DFT results

Q: What does DFT-r2SCAN give for TaVMo2 (Pmma)?
A: The nearest-neighbour bond length d(V–Mo) is 2.60 Å and the nearest-neighbour bond length d(Ta–Mo) is 2.74 Å.

Task: estimate the DFT-r2SCAN result for Ti3PdAl4 (P4/mmm).
Answer: nearest-neighbour bond length d(Pd–Al) 2.64 Å and nearest-neighbour bond length d(Ti–Al) 2.80 Å

Q: What does DFT-r2SCAN give for KRaLaWO6 (F-43m)?
A: The nearest-neighbour bond length d(W–O) is 1.93 Å, the nearest-neighbour bond length d(La–O) is 2.39 Å, the nearest-neighbour bond length d(K–O) is 3.06 Å and the nearest-neighbour bond length d(Ra–O) is 3.06 Å.

Q: What does DFT-r2SCAN give for YbCO3 (Pmmn)?
A: The nearest-neighbour bond length d(C–O) is 1.28 Å and the nearest-neighbour bond length d(Yb–O) is 2.45 Å.

Q: What does DFT-r2SCAN give for Li7Ca2CuN4 (Imm2)?
A: The nearest-neighbour bond length d(Cu–N) is 1.83 Å, the nearest-neighbour bond length d(Li–N) is 1.84 Å and the nearest-neighbour bond length d(Ca–N) is 2.47 Å.

Task: estimate the DFT-r2SCAN result for CsAlH4 (Pnma).
Answer: nearest-neighbour bond length d(Al–H) 1.63 Å and nearest-neighbour bond length d(Cs–H) 3.08 Å

Task: estimate the DFT-r2SCAN result for CaAu4Zn2 (I4/mmm).
Answer: shortest Zn–Zn distance 2.65 Å, shortest Au–Au distance 2.78 Å and nearest-neighbour bond length d(Ca–Au) 2.94 Å

Task: estimate the DFT-r2SCAN result for Fe3Al (P4/mmm).
Answer: shortest Fe–Fe distance 2.49 Å and nearest-neighbour bond length d(Fe–Al) 2.55 Å

Task: estimate the DFT-r2SCAN result for BaAg2In (R-3m).
Answer: nearest-neighbour bond length d(Ag–In) 2.84 Å and nearest-neighbour bond length d(Ba–Ag) 3.35 Å

Task: estimate the DFT-r2SCAN result for ZnGaAl (I4mm).
Answer: nearest-neighbour bond length d(Zn–Al) 2.75 Å and nearest-neighbour bond length d(Zn–Ga) 2.82 Å

Q: What does r²SCAN+rVV10 give for KCuPaTe3 (Cmcm)?
A: The nearest-neighbour bond length d(Cu–Te) is 2.62 Å, the nearest-neighbour bond length d(Pa–Te) is 3.06 Å and the nearest-neighbour bond length d(K–Te) is 3.49 Å.

Task: estimate the DFT-r2SCAN result for SrRu(BO3)2 (R-3).
Answer: nearest-neighbour bond length d(B–O) 1.37 Å, nearest-neighbour bond length d(Ru–O) 2.00 Å and nearest-neighbour bond length d(Sr–O) 2.53 Å

Q: What does r²SCAN+rVV10 give for Sn2SeS3 (R-3m)?
A: The nearest-neighbour bond length d(Sn–S) is 2.58 Å and the nearest-neighbour bond length d(Sn–Se) is 2.68 Å.

Task: estimate the DFT-r2SCAN result for TiVMo6 (P4/mmm).
Answer: shortest Mo–Mo distance 2.69 Å, nearest-neighbour bond length d(V–Mo) 2.69 Å and nearest-neighbour bond length d(Ti–Mo) 2.72 Å

Q: What does r²SCAN+rVV10 give for PbThF6 (P2/c)?
A: The nearest-neighbour bond length d(Th–F) is 2.27 Å and the nearest-neighbour bond length d(Pb–F) is 2.35 Å.

Q: What does r²SCAN+rVV10 give for Sn3Te2Se (P-3m1)?
A: The nearest-neighbour bond length d(Sn–Se) is 3.02 Å and the nearest-neighbour bond length d(Sn–Te) is 3.15 Å.

Q: What does DFT-r2SCAN give for TbB3O6 (C2/c)?
A: The nearest-neighbour bond length d(B–O) is 1.33 Å and the nearest-neighbour bond length d(Tb–O) is 2.30 Å.

Task: estimate the r²SCAN+rVV10 result for Cs2KPBr6 (P21/c).
Answer: nearest-neighbour bond length d(P–Br) 2.57 Å, nearest-neighbour bond length d(K–Br) 3.09 Å and nearest-neighbour bond length d(Cs–Br) 3.70 Å

Q: What does r²SCAN+rVV10 give for TlPbYBr6 (P-31c)?
A: The nearest-neighbour bond length d(Y–Br) is 2.80 Å, the nearest-neighbour bond length d(Pb–Br) is 3.02 Å and the nearest-neighbour bond length d(Tl–Br) is 3.27 Å.

Task: estimate the r²SCAN+rVV10 result for RbBaPuCl6 (P-31c).
Answer: nearest-neighbour bond length d(Pu–Cl) 2.73 Å, nearest-neighbour bond length d(Ba–Cl) 3.07 Å and nearest-neighbour bond length d(Rb–Cl) 3.25 Å

Q: What does DFT-r2SCAN give for RaMg2H6 (P4/mmm)?
A: The nearest-neighbour bond length d(Mg–H) is 1.80 Å and the nearest-neighbour bond length d(Ra–H) is 2.78 Å.

Q: What does DFT-r2SCAN give for Cs2LiHg3F12 (R-3)?
A: The nearest-neighbour bond length d(Li–F) is 2.03 Å, the nearest-neighbour bond length d(Hg–F) is 2.05 Å and the nearest-neighbour bond length d(Cs–F) is 3.04 Å.

Task: estimate the r²SCAN+U result for CsTlNiF6 (Imma).
Answer: nearest-neighbour bond length d(Ni–F) 1.95 Å, nearest-neighbour bond length d(Tl–F) 2.15 Å and nearest-neighbour bond length d(Cs–F) 3.09 Å

Task: estimate the DFT-r2SCAN result for Ti4Ru3Rh (Pmmm).
Answer: nearest-neighbour bond length d(Ti–Ru) 2.63 Å and nearest-neighbour bond length d(Ti–Rh) 2.66 Å

Task: estimate the DFT-r2SCAN result for CuScSnS3 (P21/m).
Answer: nearest-neighbour bond length d(Cu–S) 2.29 Å, nearest-neighbour bond length d(Sc–S) 2.61 Å and nearest-neighbour bond length d(Sn–S) 2.69 Å

Q: What does r²SCAN+rVV10 give for K3CeNp2S6 (C2/m)?
A: The nearest-neighbour bond length d(Np–S) is 2.83 Å, the nearest-neighbour bond length d(Ce–S) is 2.86 Å and the nearest-neighbour bond length d(K–S) is 3.19 Å.

Q: What does r²SCAN+U give for PaWO4 (I-4m2)?
A: The nearest-neighbour bond length d(W–O) is 2.12 Å and the nearest-neighbour bond length d(Pa–O) is 2.18 Å.

Q: What does DFT-r2SCAN give for SrPt6Ga4 (P-6m2)?
A: The nearest-neighbour bond length d(Pt–Ga) is 2.53 Å and the nearest-neighbour bond length d(Sr–Ga) is 3.20 Å.

Task: estimate the DFT-r2SCAN result for Hf4Ru7Ge6 (Im-3m).
Answer: nearest-neighbour bond length d(Ru–Ge) 2.50 Å and nearest-neighbour bond length d(Hf–Ru) 2.87 Å

Task: estimate the DFT-r2SCAN result for BaCaAu2In (I-4m2).
Answer: shortest Au–Au distance 2.81 Å, nearest-neighbour bond length d(Au–In) 2.98 Å, nearest-neighbour bond length d(Ca–Au) 2.98 Å and nearest-neighbour bond length d(Ba–Au) 3.56 Å

Q: What does r²SCAN+rVV10 give for SrAg2BiSb (P4/nmm)?
A: The nearest-neighbour bond length d(Ag–Sb) is 2.66 Å, the nearest-neighbour bond length d(Ag–Bi) is 2.96 Å and the nearest-neighbour bond length d(Sr–Sb) is 3.52 Å.

Q: What does DFT-r2SCAN give for HfNb4Ir5 (P4/mmm)?
A: The nearest-neighbour bond length d(Nb–Ir) is 2.80 Å and the nearest-neighbour bond length d(Hf–Ir) is 2.81 Å.